clean diamond(001)-2×1, neutral Sn atom on C's site, 1.01 nm² cell / ωB97M-V//r²SCAN+rVV10 (remark: r2SCAN+rVV10 missed its lab check; a structure isn't fully relaxed; includes a rearrangement of the surface; its electronic state is in doubt) / segregation energy from the ninth atomic layer to the top atomic layer (negative if favourable) -12.01 eV
theta-Al2O3, gallium–nitrogen complex (Ga_Al–N_O), charge 0, spin 1/2, on the Al site with 4 O at a mean 1.77 Å and the O site with 3 Al at a mean 1.79 Å, about C1 symmetry, nucleus: Al with 3 O at 1.75 to 1.79 Å and 1 N at 1.82 Å, 1.82 Å from the atom with the most spin / PBEsol on HSE06 geometries (remark: the isotropic part lacks core polarization) / isotropic ²⁷Al hyperfine coupling a -30.1 MHz / axial ²⁷Al hyperfine coupling b (A∥ = a + 2b) -0.87 MHz
gas-phase dissociative ionization e⁻ + S(NHMe)(NEtMe) → S(NHMe)⁺ + NEtMe + 2 e⁻ / r²SCAN-D4//ωB97X-D3(BJ) (remark: not checked against measurements) / thermochemical threshold energy at 0 K 10.09 eV
monoclinic Ga2O3, iron–hafnium complex (Fe_Ga–Hf_Ga), charge +1, spin 5/2, on the Ga site with 6 O at a mean 2.00 Å and the Ga site with 6 O at a mean 2.00 Å, about C1 symmetry, nucleus: O with 3 Ga at 1.87 to 2.09 Å and 1 Fe at 2.05 Å, 2.05 Å from the atom with the most spin / PBEsol on HSE06 geometries / isotropic ¹⁷O hyperfine coupling a -10.7 MHz / axial ¹⁷O hyperfine coupling b (A∥ = a + 2b) -2.90 MHz / quadrupole coupling eQVzz/h of ¹⁷O -2.50 MHz / net spin on the atom (in its Voronoi cell) 0.110 electrons
1L MoS2 with 1.4 F_S substitutions per nm², recoil ejection of F from the surface, PKA: F with 3 F–Mo bonds to the surface, depth from topmost atom: 0.27 Å, E_PKA = 5.063 eV, direction: outward normal, cell: 1.40 nm², temperature: 0 K, one trajectory / r²SCAN molecular dynamics (remark: the fragment may still share charge with the slab where its flight was stopped) / magnetic moment within the F's atomic spheres (at 7.73 fs) 0.00 μB / magnetic moment within the F's atomic spheres (at 16.59 fs) 0.09 μB / magnetic moment within the F's atomic spheres (at 25.3 fs) 0.20 μB / magnetic moment within the F's atomic spheres (at 37.49 fs) 0.33 μB / magnetic moment within the F's atomic spheres (at 51.49 fs) 0.40 μB / magnetic moment within the F's atomic spheres (at 64.27 fs) 0.44 μB
HfS2 (P-3m1) with 4.17% Ta substitution for Hf (6.2×10²⁰ cm⁻³), bulk vdW solid, neutral dopant array, undoped-host lattice parameters from r2SCAN+rVV10, site point group -3m, SOC off / r²SCAN on r²SCAN+rVV10 geometries (remark: not checked against measurements; another form is close in energy, and other methods may prefer it; its carriers are neither clearly free nor bound) / mean energy of the majority-spin Ta d level in the conduction band (above the valence band edge) 1.50 eV / bottom of the majority-spin Ta d level in the conduction band (above the valence band edge) 1.32 eV / top of the majority-spin Ta d level in the conduction band (above the valence band edge) 1.53 eV / filling of the majority-spin Ta d level in the conduction band 1.0 % / share on Ta of the majority-spin Ta d level in the conduction band 40 %
AlN, technetium-on-aluminum substitution, charge +1, spin 1/2, about Cs symmetry, nucleus: Al with 4 N at 1.86 to 1.92 Å, 3.14 Å from the atom with the most spin, mean of 2 alike / HSE06 / quadrupole coupling eQVzz/h of ²⁷Al 5.33 MHz / field-gradient asymmetry η 0.53 / net spin on the atom (in its Voronoi cell) 0.004 electrons / net s spin on the atom (in its PAW sphere) 0.001 electrons / net p spin on the atom (in its PAW sphere) 0.002 electrons / net d spin on the atom (in its PAW sphere) 0.001 electrons
amorphous Ga-Zn-O with Ga:Zn = 5:1, O atom (neighbours Ga at 1.81 Å (which has 3 O), Ga at 1.96 Å (4 O), Zn at 2.11 Å (6 O); 2.78 Å from the defect) at an O vacancy (charge +1; the missing O was bonded to 3 Ga; nearest metals Ga at 1.5 Å, Ga at 1.7 Å, Ga at 3.0 Å, Ga at 3.2 Å and Ga at 3.6 Å) / LAK on r²SCAN geometries (remark: not checked against measurements; a learned potential made the glass; this form is never the stable one in HSE06) / isotropic ¹⁷O hyperfine coupling -42.3 MHz / principal ¹⁷O hyperfine value (smallest in size) -30.0 MHz / principal ¹⁷O hyperfine value (middle in size) -30.7 MHz / principal ¹⁷O hyperfine value (largest in size) -66.0 MHz